DFT results

rutile GeO2 (P42/mnm) with Mo on 6.25% of the Ge sites (2.2×10²¹ cm⁻³), periodic array of neutral dopants, at the undoped r2SCAN lattice, no spin-orbit coupling | TASK on r²SCAN geometries (remark: not checked against measurements) | calculated impurity-band centre of the third-lowest majority-spin in-gap band, measured from the valence-band maximum: 2.88 eV | calculated bottom of the third-lowest majority-spin impurity band in the gap (above the valence band edge): 2.83 eV | calculated top of the third-lowest majority-spin impurity band in the gap (above the valence band edge): 2.91 eV | occupancy of the 3rd-lowest majority-spin in-gap impurity band: 0.0 % | share on Mo of the third-lowest majority-spin impurity band in the gap: 76 % | share on Mo's neighbors of the third-lowest majority-spin impurity band in the gap: 20 %
1.3×10²¹ cm⁻³ Cd-doped SiC (polytype 4H, P63mc, C-site dopant fraction 2.78%), periodic array of neutral dopants, site beside 4 Si (hexagonal), at the undoped r2SCAN lattice, site symmetry 3m, no spin-orbit coupling | HSE06 on r²SCAN geometries (remark: not checked against measurements; another form is close in energy, and other methods may prefer it) | calculated impurity-band centre of the third-lowest majority-spin in-gap band, measured from the valence-band maximum: 2.69 eV | calculated bottom of the third-lowest majority-spin impurity band in the gap (above the valence band edge): 2.60 eV | calculated top of the third-lowest majority-spin impurity band in the gap (above the valence band edge): 2.90 eV | occupancy of the 3rd-lowest majority-spin in-gap impurity band: 50 % | share on Cd of the third-lowest majority-spin impurity band in the gap: 27 % | share on Cd's neighbors of the third-lowest majority-spin impurity band in the gap: 29 %